compound & space group & system & functional & result \\
\hline
CaZnTeO$_{5}$ & C2/c & - & HSE & formation energy -1.8 eV atom⁻¹ \\
Sc$_{4}$RhNi$_{2}$Zn & R$\bar{3}$m & $\mathrm{Ru_{Rh}}$ defect, 1 out of 4 & GGA-PBEsol & density of states within about 0.4 eV of the Fermi energy 0.659 states/eV per atom \\
Sr$_{2}$FeTaO$_{6}$ & - & slab cut parallel to the (010) plane, around 11 angstroms thick, outermost oxygen swapped out for sulfur & r²SCAN & conduction band minimum below the vacuum level 6.1 eV \\
Al$_{2}$PSb & I$\bar{4}$2d & (110) surface plane, 4.1 Å slab & GGA-PBEsol & ionization potential 5.6 eV \\